{"compound": "CaMgAg", "space_group": "Cmcm, No. 63", "method": "DFT (r2SCAN)", "mean Bader charge (Ca) [e]": 1.33, "mean Bader charge (Mg) [e]": 1.02, "mean Bader charge (Ag) [e]": -2.35}
{"compound": "Tl₆Si₂O₇", "space_group": "P3̄, No. 147", "method": "DFT (r2SCAN)", "mean Bader charge (Tl) [e]": 0.69, "mean Bader charge (Si) [e]": 3.30, "mean Bader charge (O) [e]": -1.54}
{"compound": "Cr₃CAs", "space_group": "Cmcm, No. 63", "method": "DFT (r2SCAN)", "mean Bader charge (Cr) [e]": 0.96, "mean Bader charge (C) [e]": -1.66, "mean Bader charge (As) [e]": -1.23}
{"compound": "Hf₂Cu₂Al", "space_group": "P4/mbm, No. 127", "method": "DFT (r2SCAN)", "mean Bader charge (Hf) [e]": 1.49, "mean Bader charge (Cu) [e]": -1.68, "mean Bader charge (Al) [e]": 0.38}
{"compound": "Mn₃Ge₅Br₁₆", "space_group": "Cm, No. 8", "method": "r²SCAN+U+rVV10", "mean Bader charge (Mn) [e]": 1.35, "mean Bader charge (Ge) [e]": 1.01, "mean Bader charge (Br) [e]": -0.57}
{"compound": "Ho₄Po₃S₄", "space_group": "C2/m, No. 12", "method": "r²SCAN+rVV10", "mean Bader charge (Ho) [e]": 1.89, "mean Bader charge (Po) [e]": -0.77, "mean Bader charge (S) [e]": -1.31}
{"compound": "Zn4OF6", "space_group": "P63mc", "method": "DFT (r2SCAN)", "mean Bader charge (Zn) [e]": 1.48, "mean Bader charge (O) [e]": -1.20, "mean Bader charge (F) [e]": -0.78}
{"compound": "LaPTe", "space_group": "P2₁/m, No. 11", "method": "r²SCAN+rVV10", "mean Bader charge (La) [e]": 1.65, "mean Bader charge (P) [e]": -0.66, "mean Bader charge (Te) [e]": -0.99}
{"compound": "Cs₄RbK₃F₈", "space_group": "R3̄m, No. 166", "method": "DFT (r2SCAN)", "mean Bader charge (Cs) [e]": 0.88, "mean Bader charge (Rb) [e]": 0.88, "mean Bader charge (K) [e]": 0.88, "mean Bader charge (F) [e]": -0.88}
{"compound": "Ba6Ag2Al", "space_group": "Fmmm", "method": "r²SCAN+rVV10", "mean Bader charge (Ba) [e]": 0.77, "mean Bader charge (Ag) [e]": -1.48, "mean Bader charge (Al) [e]": -1.67}
{"compound": "YPt3Ga2", "space_group": "P6/mmm", "method": "DFT (r2SCAN)", "mean Bader charge (Y) [e]": 1.88, "mean Bader charge (Pt) [e]": -1.00, "mean Bader charge (Ga) [e]": 0.56}
{"compound": "C₅H₃N₃O₅", "space_group": "Pna2₁, No. 33", "method": "r²SCAN+rVV10", "mean Bader charge (C) [e]": 0.56, "mean Bader charge (H) [e]": 0.32, "mean Bader charge (O) [e]": -0.63, "mean Bader charge (N) [e]": -0.20}
{"compound": "BaFePoO₆", "space_group": "C2, No. 5", "method": "r²SCAN+U", "mean Bader charge (Ba) [e]": 1.71, "mean Bader charge (Fe) [e]": 1.97, "mean Bader charge (Po) [e]": 2.97, "mean Bader charge (O) [e]": -1.11}
{"compound": "Sr₁₁Ru₄O₂₄", "space_group": "I4₁/a, No. 88", "method": "DFT (r2SCAN)", "mean Bader charge (Sr) [e]": 1.63, "mean Bader charge (Ru) [e]": 2.31, "mean Bader charge (O) [e]": -1.13}
{"compound": "RbPuSnTe₃", "space_group": "P2₁/m, No. 11", "method": "r²SCAN+rVV10", "mean Bader charge (Rb) [e]": 0.80, "mean Bader charge (Pu) [e]": 1.59, "mean Bader charge (Sn) [e]": 0.49, "mean Bader charge (Te) [e]": -0.96}
{"compound": "Ba₂Pt₄Sn₃As", "space_group": "P4̄m2, No. 115", "method": "DFT (r2SCAN)", "mean Bader charge (Ba) [e]": 1.32, "mean Bader charge (Pt) [e]": -1.04, "mean Bader charge (Sn) [e]": 0.56, "mean Bader charge (As) [e]": -0.15}
{"compound": "RbCuCl₃", "space_group": "C2/c, No. 15", "method": "r²SCAN+U+rVV10", "mean Bader charge (Rb) [e]": 0.88, "mean Bader charge (Cu) [e]": 1.01, "mean Bader charge (Cl) [e]": -0.63}
{"compound": "BaZnGa₃", "space_group": "I4mm, No. 107", "method": "DFT (r2SCAN)", "mean Bader charge (Ba) [e]": 1.20, "mean Bader charge (Zn) [e]": -0.26, "mean Bader charge (Ga) [e]": -0.31}
{"compound": "InCrS3", "space_group": "Cmc21", "method": "r²SCAN+rVV10", "mean Bader charge (In) [e]": 1.33, "mean Bader charge (Cr) [e]": 1.42, "mean Bader charge (S) [e]": -0.92}
{"compound": "CsMnTiS₃", "space_group": "P1̄, No. 2", "method": "DFT (r2SCAN)", "mean Bader charge (Cs) [e]": 0.82, "mean Bader charge (Mn) [e]": 1.10, "mean Bader charge (Ti) [e]": 1.71, "mean Bader charge (S) [e]": -1.21}
{"compound": "RbKSiTe2Se", "space_group": "C2/m", "method": "r²SCAN+rVV10", "mean Bader charge (Rb) [e]": 0.81, "mean Bader charge (K) [e]": 0.82, "mean Bader charge (Si) [e]": 1.34, "mean Bader charge (Te) [e]": -0.83, "mean Bader charge (Se) [e]": -1.31}
{"compound": "NaAgCu₂Se₂", "space_group": "P3̄m1, No. 164", "method": "DFT (r2SCAN)", "mean Bader charge (Na) [e]": 0.86, "mean Bader charge (Ag) [e]": 0.28, "mean Bader charge (Cu) [e]": 0.31, "mean Bader charge (Se) [e]": -0.88}
{"compound": "Cs₃Mg₂Br₅Cl₂", "space_group": "I4/mmm, No. 139", "method": "r²SCAN+rVV10", "mean Bader charge (Cs) [e]": 0.86, "mean Bader charge (Mg) [e]": 1.73, "mean Bader charge (Br) [e]": -0.85, "mean Bader charge (Cl) [e]": -0.88}
{"compound": "Rb₂Zn₃PtF₁₂", "space_group": "R3̄m, No. 166", "method": "DFT (r2SCAN)", "mean Bader charge (Rb) [e]": 0.94, "mean Bader charge (Zn) [e]": 1.53, "mean Bader charge (Pt) [e]": 2.01, "mean Bader charge (F) [e]": -0.71}